| Formula | Symmetry | System | Theory | Remark | Result |
|---|---|---|---|---|---|
| In3Ga2AsSb4 | R3m | -2.4% biaxial strain in the (0001) plane, other dimensions held | DFT (PBEsol) | - | mean distance to the nearest neighbour 2.647 Å; shortest distance from Ga to its first shell of neighbours 2.584 Å; longest distance from Ga to its first shell of neighbours 2.641 Å |
| AlB3N4 | Amm2 | at 1.5 GPa | DFT-LDA | doubtful | hole mass (harmonic mean over directions) 1.319 m_e |
| monoclinic Hf2 O8 Ti1 Zr1 | No. 3 | biaxial ε∥ = -1%, (001) plane | DFT (PBEsol) | - | longest distance from Ti to its first shell of neighbours 2.031 Å; strain normal to the (001) plane 1.402 % |
| WMoSe4 | - | sheet, +2.4% biaxial strain in its plane | SevenNet-0 (machine-learned potential) | - | energy relative to the unstrained cell 14.70 meV/atom; mean in-plane stress, positive in tension 2.941 N/m |